{"formula": "LiSnBr₃", "case": "neutral Li monovacancy in a sheet, periodic cell with 20 atoms", "xc": "HSE06", "theoretical largest energy gap near the Fermi level [eV]": 2.137, "theoretical highest occupied to lowest unoccupied eigenvalue gap [eV]": 0.465, "net μ_spin per cell [μB]": 1, "largest local magnetic moment (spin contribution) [μB]": 0.272}
{"formula": "VMoF₆(10-10) surface", "sg": "R-3, no. 148", "case": "7.4 Å thick film", "xc": "r2SCAN+rVV10", "remark": "doubtful: it includes the strain energy of another functional's geometry", "surface energy σ [J/m2]": 1.05}